Computed values

We ran r2SCAN on r2SCAN+rVV10 geometries on a surface Al atom (bonded to 6 Ni and 4 Al, and to Cl of the adsorbate; level with the adsorbate-free surface's top heavy atom; one of 2 alike) beside reacted SOCl2 (split into OS (on Al and Ni) and 2 × Cl (on Al and Ni)) on clean NiAl(110) (coverage 1.08 per nm²) (remark: other products may be lower) and found that its Bader charge of Al (ground state) is 1.68 e, its Bader charge of Al (with the core hole, counting its charge) is 0.16 e and its range of the initial-state Al 2p3/2 shifts over the like atoms (highest less lowest) is 0.24 eV. When a surface Al atom (bonded to 4 O and F, and to O of the adsorbate; 1.7 Å below the adsorbate-free surface's top heavy atom) beside intact adsorbed HCOOH on amorphous Al₂O₃ surface with F at an areal density of 7.2 atoms/nm² (coverage 0.90 per nm²) is calculated with r2SCAN on r2SCAN+rVV10 geometries (remark: one small patch, and a learned potential made the glass; the surface is metastable, as it has a lower form), the Bader charge of Al (ground state) is 2.53 e and the Bader charge of Al (with the core hole, counting its charge) is 3.00 e.